Calculated properties

GGA-PBEsol run on PtIn5 (space group C2/m), Hg substituting for In (site 3 of 4), 1 in 20 finished: lattice constant a = 9.915 Å, lattice constant b = 9.983 Å, lattice constant c = 7.437 Å, mean distance from the doped site to its 9 nearest neighbours = 3.060 Å, change in volume per atom = -0.169 %
GGA-PBEsol run on CdHg3Zn2S6 (space group Cm, monoclinic) finished: lattice constant a = 6.952 Å, lattice constant b = 4.014 Å, lattice constant c = 20.03 Å
r²SCAN run on Ti3Ag (space group P4/nmm), Au substituting for Ag, 1 in 8 finished: lattice constant a = 2.903 Å, lattice constant c = 16.36 Å, mean distance from the doped site to its 12 nearest neighbours = 2.906 Å, change in volume per atom = -0.056 %
r²SCAN run on Co3GaC (space group Pm-3m, cubic), Si replacing Ga, on 1 of 7 sublattice sites finished: lattice constant a = 3.692 Å, mean distance from the doped site to its 12 nearest neighbours = 2.550 Å, change in volume per atom = -0.251 %
r²SCAN run on RhNiAuIn (space group F-43m, cubic) finished: lattice constant a = 6.259 Å
r²SCAN run on Cu2CdSiS3Te (space group Cm, monoclinic), Bi replacing S (site 1 of 2), on 1 of 12 sublattice sites finished: lattice constant a = 8.108 Å, lattice constant b = 7.928 Å, lattice constant c = 6.680 Å, mean distance from the doped site to its 4 nearest neighbours = 2.667 Å, change in volume per atom = 3.018 %
r²SCAN run on CdSn5Te6 (space group C2/m, monoclinic), Sb replacing Sn (site 1 of 3), on 1 of 15 sublattice sites finished: lattice constant a = 7.763 Å, lattice constant b = 13.37 Å, lattice constant c = 7.743 Å, mean distance from the doped site to its 6 nearest neighbours = 3.140 Å, change in volume per atom = 0.026 %
r²SCAN run on ordered Si0.5Ge0.25Sn0.25 (space group Imm2, orthorhombic), Bi replacing Sn, on 1 of 8 sublattice sites finished: lattice constant a = 4.096 Å, lattice constant b = 13.45 Å, lattice constant c = 7.081 Å, mean distance from the doped site to its 4 nearest neighbours = 2.723 Å, change in volume per atom = 0.905 %
r²SCAN run on Ti4Pd5Zn (space group P4/mmm), Au substituting for Pd (site 3 of 3), 1 in 20 finished: lattice constant a = 2.826 Å, lattice constant c = 18.90 Å, mean distance from the doped site to its 12 nearest neighbours = 2.777 Å, change in volume per atom = 0.441 %
r²SCAN run on open-framework Si (Si24), F on a lattice site (site 2 of 3), on 1 of 36 sublattice sites finished: lattice constant a = 3.813 Å, lattice constant b = 10.54 Å, lattice constant c = 12.78 Å, mean distance from the doped site to its 4 nearest neighbours = 2.695 Å, change in volume per atom = -1.473 %
r²SCAN run on GaAl4NAs4 (space group Cm, monoclinic) finished: lattice constant a = 12.71 Å, lattice constant b = 3.828 Å, lattice constant c = 9.398 Å
r²SCAN run on PdAuAg6 (space group P-6m2, hexagonal), Cu replacing Au, on 1 of 6 sublattice sites finished: lattice constant a = 5.747 Å, lattice constant c = 4.716 Å, mean distance from the doped site to its 12 nearest neighbours = 2.835 Å, change in volume per atom = -0.672 %
r²SCAN run on CoNiB2 (space group C2/m) finished: lattice constant a = 7.207 Å, lattice constant b = 2.891 Å, lattice constant c = 5.953 Å, density = 7.456 g/cm³, mean distance to the nearest neighbour = 1.928 Å, β of the conventional cell = 90.08 °
r²SCAN run on Nb5Si3 (space group Fmmm, orthorhombic), Sr replacing Nb (site 1 of 3), on 1 of 20 sublattice sites finished: lattice constant a = 9.439 Å, lattice constant b = 9.426 Å, lattice constant c = 11.88 Å, mean distance from the doped site to its 4 nearest neighbours = 2.709 Å, change in volume per atom = 2.595 %
r²SCAN run on C15 TaCr2, Na replacing Ta, on 1 of 8 sublattice sites finished: lattice constant a = 6.886 Å, mean distance from the doped site to its 16 nearest neighbours = 2.882 Å, change in volume per atom = 0.145 %
r²SCAN run on BeAs2 (space group C2/c, monoclinic), Li replacing Be (site 1 of 2), x_Li = 4.17% finished: lattice constant a = 10.69 Å, lattice constant b = 10.72 Å, lattice constant c = 8.397 Å, mean distance from the doped site to its 4 nearest neighbours = 2.363 Å, change in volume per atom = 0.612 %